compound  case  method  remark  electric quadrupole interaction constant C_Q(⁶⁷Zn) [MHz]
InGaZnO4 in the amorphous phase  Zn atom (bonded to 5 O; 3.78 Å from the defect) at an O vacancy (charge 0; the missing O was bonded to 3 In and 1 Ga; nearest metals Ga at 1.8 Å, In at 2.0 Å, In at 2.3 Å, In at 2.6 Å and Ga at 3.6 Å)  HSE06 on r2SCAN geometries  such values missed their lab check; a learned potential made the glass; it may ionize in a larger cell; the sign means little, as η is near 1  -14.2